r2SCAN gives an In atom (bonded to 5 O; 3.20 Å from the defect) at interstitial H (charge -1; as H on metal; nearest metals Zn at 1.6 Å, Ga at 1.8 Å, In at 3.0 Å, In at 3.2 Å and Zn at 3.3 Å) in In-Ga-Zn oxide (amorphous, 2:1:1 metal atomic ratio) (remark: such values missed their lab check, which had only other elements; a learned potential made the glass; usually not the lowest form at this charge) a quadrupole coupling C_Q of ¹¹⁵In of 157 MHz and a field-gradient asymmetry η of 0.47.

r2SCAN predicts that P on Si's site next to interstitial H in HfSiO4 (space group I41/amd) (charge -2, C1 symmetry, atom: the defect's H, with 2 Si as neighbours) (remark: the structure may be metastable in r2SCAN) has a single-atom (Einstein) wavenumber (stiffest axis, with all other atoms held) of 2031 cm-1, a single-atom (Einstein) wavenumber (middle axis, with all other atoms held) of 1365 cm-1 and a single-atom (Einstein) wavenumber (softest axis, with all other atoms held) of 1007 cm-1.

PBE0-D3(BJ) predicts that the gas-phase reaction NbCl4(OtBu) → NbCl4 + OtBu (remark: not checked against measurements) has a bond dissociation enthalpy at 298 K of 321.2 kJ/mol and a reaction entropy at 298 K and 1 bar of 183 J/(mol K).

r2SCAN gives TiSi2 (space group Fddd) (C54 structure, axes b < a < c, in uniaxial strain normal to (001), lateral lattice held) (remark: past the first instability in r2SCAN) a volume change (at 12% tensile strain) of 12.0 %, a volume change (at 15% tensile strain) of 15.0 %, a volume change (at 18% tensile strain) of 18.0 %, a volume change (at 21% tensile strain) of 21.0 %, a volume change (at 24% tensile strain) of 24.0 % and a volume change (at 27% tensile strain) of 27.0 %.